Simulation summary

| crystal | theory | remark | Ea relative to separately adsorbed reactants [eV] |
|---|---|---|---|
| cyclo[C(C(CH3)2)CHCHC(CH3)CHCH]_ad + O_ad → cyclo[C(C(CH2)(CH3))CHCHC(CH3)CHCH]_ad + OH_ad on the (10-11) surface of Ru | rev-vdW-DF2 | this method missed its lab check | 1.17 |
| the reaction CH3C* + O* → CH2C* + OH* on Mo(111) | RPBE//rev-vdW-DF2 | - | 0.86 |